[PBE0-D3(BJ)] gas-phase reaction Sr(mmp)2 → Sr(mmp) + mmp, mmp: 1-methoxy-2-methyl-2-propoxo: shortest Sr-O distance to the leaving ligand in the reactant = 2.264 Å, longest Sr-O distance to the leaving ligand in the reactant = 2.553 Å, total Wiberg-Mayer bond order to the leaving ligand = 0.33, Bader charge on the leaving ligand in the reactant = -0.82 e, electronic dissociation energy to unrelaxed fragments = 444 kJ/mol